When Ra₂MoF₈ (C2/m, no. 12) is calculated with r2SCAN+U, the absolute difference between majority- and minority-spin VBM energies is 1.71 eV and the opposite-spin conduction band edge above the CBM is 1.13 eV.

We ran r2SCAN on PbNb₅Se₈ (C2/m, no. 12) and found that its V/N is 21 Å³ per atom.

We ran r2SCAN+U on KCuNiF₆ (Ima2, no. 46) and found that its electron m* (∥ c) is 2.1 mₑ, its electron effective mass me* along the a direction is 13 mₑ and its electron effective mass along the b axis is 13 mₑ.

We ran r2SCAN on Ba₄LaRu₃O₁₂ (C2/m, no. 12) and found that its electric field gradient (EFG) Vzz at lanthanum nuclei is -7.66 ×10²¹ V/m², its electric field gradient asymmetry η at the lanthanum nucleus is 0.29, its abs(CQ) for La is 38.1 MHz and its max. NQR freq. (La) is 8.10 MHz.

We ran r2SCAN on Ba₃AlGe₃ (Imm2, no. 44) and found that its Fermi-level density of states is 0.39 per eV per atom.

When TaW₂Se₄S₂ (R3m, no. 160) is calculated with r2SCAN+rVV10, the V/N is 20 Å³ per atom.

When K2Sb2TeSe3 (P1) is calculated with r2SCAN+rVV10, the heat of formation is -0.7 eV per atom.

We ran r2SCAN+rVV10 on C₂₂H₃₀MgO₁₀ (P1̄, no. 2) and found that its electron occupation of the 1s subshell per hydrogen atom is 0.6, its occupied H 1s band center relative to the valence band maximum is -4.87 eV, its electron occupation of the 2p subshell per carbon atom is 2.7, its occupied C 2p band center relative to the valence band maximum is -4.78 eV, its electron occupation of the 2p subshell per oxygen atom is 4.8 and its occupied O 2p band center relative to the valence band maximum is -3.61 eV.

We ran r2SCAN on SrPa2PuO8 (I-4m2) and found that its site-projected magnetic moment of Pu is 3.63 Bohr magnetons.

When Y₆NpO₁₂ (R3̄, no. 148) is calculated with r2SCAN, the closest Np–O contact distance is 2.07 Å and the closest Y–O contact distance is 2.21 Å.

When RbNp₂Cl₆ (P1̄, no. 2) is calculated with r2SCAN+rVV10, the magnitude of the spin contribution to the neptunium magnetic moment in the presence of SOC is 3.82 Bohr magnetons.

We ran r2SCAN on Y₂Rh₅GeB₂ (P4/mbm, no. 127) and found that its theoretical electronic band gap is 0.0 eV.